CdAg₂GeSe₄ (space group I4̄, #82) / hybrid DFT (HSE06) / calculated direct gap Eg,dir 1.143 eV
TaWGe₂Si₂ (space group Cm, #8) / SevenNet-0 (machine-learned potential) / K0 169 GPa
CuGeAsTe (space group R3m) / DFT (r2SCAN) / volume per atom 24.5 Å3/atom
SnBe₂GeP₄ (space group I4̄, #82), in the unit cell of Be₂SnSiP₄ / hybrid DFT (HSE06) / calculated E_gap 1.61 eV